First-principles data

* La₂Ti₂SiO₉ in C2/m, neutral O-site vacancy (V_{O}) (site 7 of 7), 28-atom host supercell, chemical potentials taken from the elemental phases: PBEsol formation enthalpy 5.9 eV